* 10-cation-layer α-Ga2O3(01-12) slab (corundum, R-3c) in vacuum, pristine surface, indexed using lattice parameters 5.0, 5.0 and 13.4 Å: one-shot HSE06 on r2SCAN+rVV10 orbitals and geometries (remark: not checked against measurements; the k-mesh can miss a band edge) ionisation energy (mean of both faces) 7.79 eV, electron affinity (mean of both faces) 3.71 eV, theoretical band gap (counting any surface states) 4.07 eV
* gas-phase reaction IrCl3 → IrCl2 + Cl: ωB97M-V//PBE0-D3(BJ) (remark: not checked against measurements; spin-orbit coupling is treated only roughly) bond dissociation enthalpy at 298 K 228.4 kJ/mol, Gibbs energy of reaction at 298 K and 1 bar 198 kJ/mol, Gibbs energy of reaction at 500 K and 1 bar 177 kJ/mol, Gibbs energy of reaction at 700 K and 1 bar 156 kJ/mol
* Ge–H bond cleavage in GeH3-H by HF2⁻ in aqueous solution, 3 additional explicit water molecules, 1 M etchant, direct pathway without adduct formation: ωB97M-V/SMD//B3LYP-D4 (remark: this method missed its lab check; ωB97M-V's barriers for Ge and SiGe are far above those from measured etch rates) Gibbs energy barrier at 25 °C (largest rise from the reactants or any minimum reached first) 128.3 kJ/mol, log10 of the Eyring rate per bond in s⁻¹ (25 °C, 1 mol/L of etchant) -9.7, log10 of the second-order Eyring rate constant per bond in L mol⁻¹ s⁻¹ (25 °C, dilute limit) -9.7
* gaseous LaF3, name: lanthanum trifluoride: r2SCAN-D4//ωB97X-D3(BJ) (remark: not checked against measurements) vertical electron affinity 0.78 eV, adiabatic electron affinity 0.83 eV, anion vertical detachment energy 1.01 eV
* initially clean Cu(111) with 4.6 Cl atoms added per nm², recoil ejection of CuCl from the surface, kick along the outward normal to the group CuCl as a whole with ligands that it shared with its neighbours, which has 9 Cu-Cu and 2 Cl-Cu bonds to the surface and whose Cu lies 1.82 Å below the highest atom, 0.66 nm² cell at 0 K, one trajectory after a recoil of 5.135 eV: r2SCAN molecular dynamics magnetic moment within the CuCl's atomic spheres (at 16.71 fs) 0.00 μB, magnetic moment within the CuCl's atomic spheres (at 34.4 fs) 0.00 μB, magnetic moment within the CuCl's atomic spheres (at 56.17 fs) 0.00 μB, magnetic moment within the CuCl's atomic spheres (at 79.01 fs) 0.00 μB, magnetic moment within the CuCl's atomic spheres (at 106.93 fs) 0.00 μB, magnetic moment within the CuCl's atomic spheres (at 142.66 fs) 0.00 μB
* Mo(C6H6) adsorbed on Mo(110) already carrying 8.0 O adatoms per square nanometre, supercell area of 1.12 nm²: optB88-vdW//rev-vdW-DF2 (remark: the same calculation in rev-vdW-DF2 missed its lab check on clean surfaces) formation energy (against Mo(s), CH4(g) and H2(g)) 5.68 eV
* loss of one F atom from adsorbed PF3 to the surface, forming PF2* and F*, on Si-terminated Mo3Si(110): RPBE//rev-vdW-DF2 activation barrier from the adsorbed reactant 0.91 eV, energy of the transition state relative to the gas-phase reactant 0.04 eV
* pseudomorphic Pt overlayer on single-layer MoS2: DFT (PBEsol) (remark: the same calculation in r2SCAN+rVV10 missed its lab check on wetting; the program warned about an electronic state) binding energy per atom of the first monolayer against free atoms (positive if bound) 4.50 eV
* monoclinic ZrO2(001)/amorphous SiO2 stack, O atom (bonded to 2 Si at 1.61 Å with an angle of 155°; 6.7 Å into the amorphous SiO2 from the interface) in a stack: HSE06 ΔSCF (remark: atoms' shifts narrowly missed their lab check; one small model of the interface; includes this model's interface dipole) core-level O 1s binding-energy shift (relative to the mean line inside the monoclinic ZrO2) 2.01 eV
* polar orthorhombic hafnium oxide [Pca21, No. 29], niobium substitutional on hafnium (Nb_Hf), under the most favourable growth conditions for the dopant, Δμ_Nb = -0.73 eV and Δμ_Hf = -3.7 eV relative to the elemental phases: r2SCAN with HSE06 band edges (remark: not checked against measurements) formation energy with Fermi level at valence band top (charge +1) -3.39 eV, formation energy with Fermi level at valence band top (charge 0) 0.51 eV, formation energy with Fermi level at valence band top (charge -1) 4.84 eV, formation energy with Fermi level at valence band top (charge -2) 10.40 eV, formation energy with Fermi level at valence band top (charge -3) 15.60 eV, formation energy with Fermi level at valence band top (charge -4) 21.00 eV
* β-Si3N4(0001) with 6.0 NH2/nm² and 6.0 NH/nm², band of the symmetric N-H stretch of NH2 bonded to Si (2 modes per cell) at the reacting site after the step N-H* + Hf(NEtMe)4 → N-Hf(NEtMe)3* + HNEtMe, 1.5 nm² surface cell: DFT (PBEsol) (remark: such values missed their lab check in r2SCAN+rVV10; the product may have lower forms) harmonic wavenumber (intensity-weighted mean) 3393 cm-1
* vacancy-compensated Si-doped AlN in the layered hexagonal phase, kept flat, with 12.5% Si and 4.17% vacancies per cation site, 0 GPa, Al40Si6N48 quasirandom supercell, single configuration: r2SCAN meta-GGA (remark: not checked against measurements) lattice constant a 3.264 Å, lattice constant c 4.141 Å
* reaction Al(CH3CH(CH2)CH3)(CH3)* → Al(CH3CH(CH2)CH3)* + CH3* on Al-terminated γ-TiAl(110): r2SCAN+rVV10//rev-vdW-DF2 (remark: this method puts whole depositions too far uphill; the slab's lower magnetic state isn't used) reaction energy (each species adsorbed separately) 0.02 eV
* In2O3 in the amorphous phase, O atom (bonded to 4 In; 3.19 Å from the defect) at interstitial H (charge -1; as H on metal; nearest metals In at 1.9 Å, In at 2.0 Å, In at 2.8 Å, In at 2.8 Å and In at 3.1 Å): r2SCAN meta-GGA (remark: not checked against measurements; a learned potential made the glass; usually not the lowest form at this charge; includes a lasting rearrangement of the glass; without the cell's charged background, about 0.2 eV higher per unit of positive charge; with the core hole its sign may differ) initial-state O 1s binding-energy shift (relative to its element's mean in the defect-free film) 0.27 eV, initial-state O 1s binding-energy shift (relative to the same atom without the defect) -0.15 eV
* the aqueous cleavage of the Si-F bond of Si(OH)2F-F by acid hydrolysis with H3O⁺, 3 further explicit waters, etchant at 1 mol/L, associative path: ωB97M-V/C-PCM//B3LYP-D4 (remark: this method missed its lab check; probably too high, as the hydronium must stay beside the bond) Gibbs energy barrier at 25 °C (largest rise from the reactants or any minimum reached first) 115.5 kJ/mol, log10 of the Eyring rate per bond in s⁻¹ (25 °C, 1 mol/L of etchant) -7.4
* dissociative electron capture by gaseous TaCl2Br to give TaCl2 + Br⁻: r2SCAN-D4//ωB97X-D3(BJ) (remark: not checked against measurements; a ground state's spin is unsure) thermochemical threshold energy at 0 K 0.83 eV
* titanium nitride (TiN) [Fm-3m, No. 225], Pt solute, element-rich limits at μ_i = μ_i(pure element) or where a vacancy formation energy reaches zero, other compounds neglected: optB86b-vdW on r2SCAN geometries (remark: the same calculation in r2SCAN missed its lab check) equilibrium activation energy of diffusion by N vacancies, from its most stable site (Ti-rich) 3.37 eV, equilibrium activation energy of diffusion by N vacancies, from its most stable site (N-rich) 8.40 eV
* Langmuir–Hinshelwood step Al(CH3)2* + RhCl(CO)2* → Al(CH3)2Cl* + Rh(CO)2* on Rh(211): r2SCAN+rVV10//rev-vdW-DF2 (remark: the same calculation in rev-vdW-DF2 missed its lab check; the barrier may be far too high, as the path may not begin at the reactant's lowest pose; only an estimate, as no saddle converged; the slab's lower magnetic state isn't used; further bonds break past the saddle) activation barrier from the separately adsorbed reactants 1.58 eV
* interstitial F in amorphous In-Ga-O with an In/Ga atomic ratio of 1/1, site of a threefold-coordinated fluoride anion at charge -1, F–In distances of 2.17, 2.18 and 2.24 Å, Fermi energy at the conduction band edge, with respect to ½F2: r2SCAN meta-GGA (remark: a learned potential made the glass; not checked against measurements; one site in one model) formation energy (charge -1) -2.93 eV
* O-site vacancy in amorphous quaternary In–Ga–Zn–O, In:Ga:Zn = 5:1:3, 168-atom model no. 4, E_F = E_CBM, chemical potential from ½O2: DD-PBE0 (remark: a learned potential made the glass; not checked against measurements) formation energy at the most stable site (charge 0) 2.61 eV
* oxidative addition Ru(C6H6)(g) + CH3OH(g) → RuH(C6H6)(CH3O)(g): ωB97M-V//ωB97X-D3(BJ) (ωB97X-V for some structures) Eckart tunneling factor at the highest transition state (100 °C, singlet path) 1.8, Eckart tunneling factor at the highest transition state (200 °C, singlet path) 1.5, Eckart tunneling factor at the highest transition state (300 °C, singlet path) 1.3, Eckart tunneling factor at the highest transition state (400 °C, singlet path) 1.2
* Pd2Si [P-62m], Pd vacancy: r2SCAN meta-GGA (remark: this method missed its lab check on diffusion in compounds; the crystal distorts easily, so it may depend on the cell) migration barrier (in the basal plane) 0.90 eV, activation energy of diffusion, formation plus migration (in the basal plane, stoichiometric crystal at 300 °C) 1.80 eV, migration barrier (along c) 0.79 eV, activation energy of diffusion, formation plus migration (along c, stoichiometric crystal at 300 °C) 1.69 eV
* clean NiAl(110) surface, N atom (bonded to 2 C and Si, and to Al of the surface; one of 2 alike) of intact adsorbed SiMe2(NMe2)2, at a coverage of 1.08/nm²: r2SCAN on r2SCAN+rVV10 geometries Bader charge of N (ground state) -1.57 e
* amorphous indium gallium zinc oxide with an atomic ratio of In:Ga:Zn = 3:1:1, O atom (bonded to 2 In and 1 Ga; 3.55 Å from the defect) at an O vacancy (charge +2; the missing O was bonded to 2 In and 1 Zn; nearest metals In at 2.6 Å, In at 2.6 Å, Zn at 2.9 Å, Ga at 3.1 Å and In at 3.5 Å): r2SCAN meta-GGA (remark: not checked against measurements; a learned potential made the glass; includes a lasting rearrangement of the glass; without the cell's charged background, about 0.2 eV higher per unit of positive charge; with the core hole its sign may differ) initial-state O 1s binding-energy shift (relative to its element's mean in the defect-free film) -0.26 eV, initial-state O 1s binding-energy shift (relative to the same atom without the defect) -0.23 eV